[DFT-LDA] ordered Ga₀.₅Al₀.₅As (Pmc2₁, orthorhombic): volume = 22 Å³/atom
[MACE-MPA-0 (machine-learned potential)] SrTaZn4Sb4 (P2/m): lowest optical phonon at the zone centre (negative if imaginary) = 21.22 cm⁻¹
[GGA-PBEsol] YSc₂In₂N₅ (I4mm, tetragonal): lattice constant a = 3.277 Å, lattice constant c = 23.16 Å, density = 6.388 g/cm³, mean distance to the nearest neighbour = 2.255 Å
[HSE06@PBE] In₃Ga₂AlP₆ (P3m1, trigonal), +2.4% (0001) biaxial strain, out-of-plane dimension fixed: calculated band gap = 1.3 eV